DFT results

Compound & Symmetry & System & Method & Remark & Calculated minimum direct energy gap [eV] \\
\hline
InGaTe$_3$ & Cc & - & HSE06 & - & 1.437 \\
Ag$_2$GeSbS$_4$ & Pmn2$_1$ & (110) surface plane, 10.3-Å-thick slab & r2SCAN & - & 1.866 \\
Zr$_2$Se$_3$Te & Cc & nanosheet, 2L & LDA & doubtful: the gap is so narrow that the bands may be crossed or inverted & 0.068 \\
Sn$_2$GeS$_2$Se$_4$ & C2/m & - & HSE06+D3 & - & 1.164 \\
Cd3Hg2SeTe4 & R3m & (11-20) surface, 6.8 Å film & HSE06 & - & 1.848 \\
KPbF2Br & Cmcm & - & N12-SX & - & 5.374 \\
Rb$_2$CaZn$_2$Se$_4$ & C2/m & (010) surface plane, 4.1-Å-thick slab & PBEsol & - & 2.305 \\
SrI$_2$ (strontium iodide) & Pbca & - & HISS & - & 5.274 \\
HfTiSe4 & C2/m & - & HSE12 & - & 0.714 \\
WMoS2Te2 & P2/m & sheet, 2 layers & rVV10 & - & 1.202 \\
CsMgTlTe2 & C2/m & (010) surface, 7.0 Å film & HSE06 & - & 2.370 \\
In$_3$Al$_2$N$_3$P$_2$ & Cm & - & HSEsol & - & 0.430 \\